Computed values

| Crystal | Symmetry | Case | Theory | Calculated largest E_g near the Fermi energy [eV] | Calculated E_gap (HOMO-LUMO) [eV] |
|---|---|---|---|---|---|
| rhombohedral Al3Ga4P2As5 | R3m | - | DFT-HSE06 | 1.798 | 1.798 |
| monoclinic Bi3ScS6 | P21/m | - | rev-vdW-DF2 | 0.936 | 0.936 |
| monoclinic Ga5In2P7 | Cm | cadmium-for-indium substitution (site 2 of 2), 1-in-4 replacement | DFT-HSE06 | 1.947 | 0.000 |
| MgCd3S3Te | Cm | neutral S vacancy (site 4 of 6), 32-atom cell | WC | 0.860 | 0.860 |